compound & case & theory & work function [eV] \\
\hline
Se8 Sn3 Zr1 & freestanding sheet & PBEsol+SOC & 5.77 \\
Co1 H2 O2 & freestanding sheet, spins parallel & DFT-PBEsol & 1.77 \\